Simulation summary

Sc4ZrTi3In4 (C2/m)
functional: DFT (PBEsol)
excess enthalpy over a mechanical mixture of P63/mmc ScZrIn and P63/mmc ScTiIn: 3.551 meV atom⁻¹
νH: 0.277
longitudinal wave velocity of the polycrystalline aggregate: 5.028 km s⁻¹
transverse sound velocity vt of the polycrystalline aggregate: 2.794 km s⁻¹
Debye temperature (elastic): 338.0 K